Sm3Cu3Sb4 (I-43d), (110) surface | DFT-r2SCAN (remark: on (110), nearest to Cu and Sb) | r²SCAN barrier height Eb for dissociative chemisorption of gaseous NH₃ 0.08 eV | dissociation barrier of adsorbed NH₃ (r2SCAN) 1.29 eV | NH₃ dissociation TS energy (r2SCAN) 0.08 eV | DFT-r2SCAN energy of side-by-side NH₃ dissociation products -0.71 eV
CuThGeN (P4/nmm, #129), (001) surface plane | DFT-r2SCAN (remark: on the Th side of (001), nearest to Th) | r²SCAN barrier height Eb for dissociative chemisorption of gaseous NH₃ 0.36 eV | dissociation barrier of adsorbed NH₃ (r2SCAN) 1.16 eV | NH₃ dissociation TS energy (r2SCAN) 0.36 eV | DFT-r2SCAN energy of side-by-side NH₃ dissociation products -1.72 eV
wurtzite-derived zinc titanium nitride, (100) surface plane | DFT-r2SCAN (remark: on (100), with the saddle 1.44 eV below the gas) | r²SCAN barrier height Eb for dissociative chemisorption of gaseous NH₃ 0.00 eV
Sn₃Ba (P6₃/mmc, #194), (101̄0) surface plane | DFT-r2SCAN (remark: on (10−10), N next to Ba, H to Ba and Sn) | r²SCAN barrier height Eb for dissociative chemisorption of gaseous NH₃ 1.16 eV | dissociation barrier of adsorbed NH₃ (r2SCAN) 1.71 eV | NH₃ dissociation TS energy (r2SCAN) 1.16 eV | DFT-r2SCAN energy of side-by-side NH₃ dissociation products 0.69 eV
Ni₃Ce₃Sb₄ (I4̄3d, #220), (110) surface plane | DFT-r2SCAN (remark: on (110), with the saddle 0.12 eV below the gas) | r²SCAN barrier height Eb for dissociative chemisorption of gaseous NH₃ 0.00 eV
Sc2CO (I41/amd), (100) surface | DFT-r2SCAN (remark: on (100), with the saddle 0.20 eV below the gas) | r²SCAN barrier height Eb for dissociative chemisorption of gaseous NH₃ 0.00 eV
Hf₃UC₄ (Cmmm, #65), (010) surface plane | DFT-r2SCAN (remark: on the HfC side of (010), with the saddle 0.28 eV below the gas) | r²SCAN barrier height Eb for dissociative chemisorption of gaseous NH₃ 0.00 eV
ScCu14Al (Pmm2), (122) surface | DFT-r2SCAN (remark: on the second side of (122), with the saddle 0.29 eV below the gas) | r²SCAN barrier height Eb for dissociative chemisorption of gaseous NH₃ 0.00 eV
Ca₃Sr₂C₃P₂ (Pnma, #62), (010) surface plane | DFT-r2SCAN (remark: on (010), with the saddle 0.67 eV below the gas) | r²SCAN barrier height Eb for dissociative chemisorption of gaseous NH₃ 0.00 eV
HfCu6Zn2Al2Si2 (Immm), (101) surface | DFT-r2SCAN (remark: on the HfCu2Al2 side of (101), with the saddle 0.38 eV below the gas) | r²SCAN barrier height Eb for dissociative chemisorption of gaseous NH₃ 0.00 eV
Mg₂BaAsN (Cmcm, #63), (112) surface plane | DFT-r2SCAN (remark: on (112), with the saddle 0.68 eV below the gas) | r²SCAN barrier height Eb for dissociative chemisorption of gaseous NH₃ 0.00 eV
SnNiY (Pnma, #62), (101) surface plane | DFT-r2SCAN (remark: on (101), with the saddle 0.48 eV below the gas) | r²SCAN barrier height Eb for dissociative chemisorption of gaseous NH₃ 0.00 eV